{"compound": "gas-phase reaction V(iBu)Cl3 → VCl3 + iBu", "method": "PBE0-D3(BJ)", "bond dissociation enthalpy at 298 K [kJ/mol]": 167.5, "reaction entropy at a temperature of 298 K and a pressure of 1 bar [J/(mol K)]": 199}
{"compound": "O at the coincidence interface of Rh(111) with O-terminated α-quartz SiO2(0001)", "system": "one solute atom per 0.81 nm², matched at 13:4 surface cells, rotated by 13.9°, SiO2 strained by -1.5% and -1.5%", "method": "RPBE", "remark": "the same calculation in r2SCAN missed its lab check; an idealized interface, with no sites tried inside the SiO2; the fracture surfaces are metastable; the bare oxygen-rich face may have a lower form", "ΔW_sep per solute atom (Rice-Wang), solute on the Rh fracture surface, negative for embrittlement [eV]": -1.16}
{"compound": "bare (0001) surface of α-Al2O3", "system": "C atom (in C6H18N3Zr; bonded to 3 H and N; C-N 1.45 Å) of reacted ZrCp(NMe2)3 (split into C6H18N3Zr (on Al and O) and C5H5 (on Al)), coverage 0.73 per nm²", "method": "PBEsol ΔSCF on r2SCAN+rVV10 geometries", "remark": "not checked against measurements; other products may be lower", "C 1s core-level shift relative to C bonded to 3 H and N in gas-phase ZrCp(NMe2)3 [eV]": -0.75}
{"compound": "loss of one H atom from adsorbed SiH2 to the surface, forming SiH* and H*, on Si-terminated MoSi2(112) in the tetragonal phase", "method": "rev-vdW-DF2", "remark": "not checked against measurements; the surface itself rearranges", "energy of reaction with all species adsorbed separately [eV]": -0.22}